According to r2SCAN, Ga substituting for Nb (site 3 of 3) in BaNb7O9 (space group P4/mmm) (1 in 14) has a substitution energy E_sub of 2.39 eV.

According to PBEsol, La4RuCu2Au (space group Pmm2) has a V/N of 24.4 A^3/atom.

At the r2SCAN level, a palladium substitutional on antimony (6-fold site) in Sb4Te3 (space group R-3m) (1 in 16) shows a substitution energy E_sub of 0.08 eV.

According to r2SCAN-L, a hafnium substitutional on zinc in ilmenite-type ZnSnO3 (space group R-3) (1 in 8) (remark: doubtful: it includes the strain energy of another functional's geometry) has a substitution energy E_sub of -4.02 eV.

At the HSE06 level, the (001) surface of GeO2 (space group Pnma) (12.2 Å film) shows a surface energy of 1.60 J m-2.

According to r2SCAN, a scandium substitutional on gold in delta-AuSn (space group P63/mmc) (1 in 16) has a cell length a of 4.364 angstrom, a unit-cell edge length c of 5.625 angstrom, an average bond length at the dopant site (8 nearest neighbors) of 2.933 angstrom and a relative change in volume per atom of 0.834 %.

According to HSE06, Ni2Cu (space group I41/amd) has a net magnetic moment μ of 0.46 Bohr magnetons per atom.

According to BEEF-vdW, CaTaIr(100) surface (space group P4/nmm) (4.5 Å film) has a workfunction of 3.02 eV.

According to PBEsol, a platinum substitutional on copper in UCu2As2 (space group P-3m1) (1 in 12) has a cell length a of 4.015 angstrom, a unit-cell edge length c of 6.451 angstrom, an average bond length at the dopant site (4 nearest neighbors) of 2.499 angstrom and a relative change in volume per atom of 0.372 %.

At the HISS level, an iron substitutional on cobalt in Y2Ru3CoSi4 (space group P-4m2) (1 in 4) shows an electronic DOS in a window of about ±0.4 eV centered on the Fermi energy of 0.301 states/eV per atom.

According to r2SCAN+SOC, Mg5PdCu4(110) surface (space group P4/mmm) (6.6 Å film) has a workfunction of 4.04 eV.

According to PBEsol, a (100) thin film of CrP2 (about 7 Å thick) has a workfunction of 4.69 eV.

According to HISS, the (110) surface of Ti2MoAu (space group Fm-3m) (8.9 Å film) (remark: doubtful: it includes the strain energy of another functional's geometry) has a surface energy of 2.25 J m-2.

At the r2SCAN level, NiSn(10-11) surface (space group P6/mmm) (5.2 Å film) shows an electronic DOS in a window of about ±0.2 eV centered on the Fermi energy of 0.537 states/eV per atom.

According to HSE06, VPt3Zn2(110) surface (space group P4/mmm) (7.8 Å film) (remark: doubtful: it includes the strain energy of another functional's geometry) has a surface energy of 2.04 J m-2.

According to HSEsol, In2Ga2As3Sb(010) surface (space group Cm) (10.6 Å film) has an electron affinity χ of 4.04 eV.